[DFT-r2SCAN] Ruddlesden–Popper Ba3Sn2O7: lowest optical-branch frequency at the BZ center (negative for an imaginary mode) = 73.47 1/cm
[DFT-PBEsol] WReO6 (P4/mmm) (remark: doubtful): minimum distance from O to its nearest neighbors = 1.879 Å
[revTPSS] YLuO3 (P3m1), +3.6% biaxial strain parallel to (0001): strain energy per atom = 27.66 meV per atom, mean in-plane stress (negative in compression) = 9.034 GPa
[DFT-r2SCAN] Cs4Co3NiF12 (I4/mmm): highest spin moment of any atom = 2.760 μ_B
[DFT (LDA)] ordered Ga0.5Al1.5O3 (Cm) (remark: doubtful: it includes the strain energy of another functional's geometry): ΔEf = -3.03 eV per atom
[DFT-r2SCAN] Ta2Nb4C3 (C2/m), C2/m-ordered, unlike-pair fraction 50%: length of lattice vector a = 11.31 Å, unit cell dimension b = 3.127 Å, c-axis lattice parameter = 7.348 Å, mass density = 10.13 g/cc, average distance from each atom to its closest neighbor = 2.192 Å, cell angle beta (conventional cell) = 103.9 °
[DFT-PBEsol] Sn (Pm-3m): mass density = 7.048 g/cc, average distance from each atom to its closest neighbor = 3.035 Å, length of lattice vector a = 3.035 Å, mean distance d_avg of the 6 nearest atoms from the Sn site = 3.035 Å [measured: Sn (I41/amd): density 7.287 g/cm³ (298 K)]
[DFT-r2SCAN] GeSc2S2Te2 (I-4m2) (remark: doubtful: the gap is so narrow that the bands may be inverted): electron band mass = 0.32 m_0
[DFT-r2SCAN] AlB5N6 (P-62m): calculated smallest direct gap = 4.430 eV
[HSE06@PBE] HfGe3O8 (Cmmm): calculated electronic band gap = 3.67 eV
[rVV10] WMo3S8 (P-6m2): c13 = 12.97 GPa, c33 = 56.81 GPa, c44 = 13.91 GPa, isotropic Poisson ratio (VRH) = 0.240
[PET-OMat-S (machine-learned potential)] LaYCr2O6 (R3), at 2.5 GPa: volume per atom = 11.8 Å^3/atom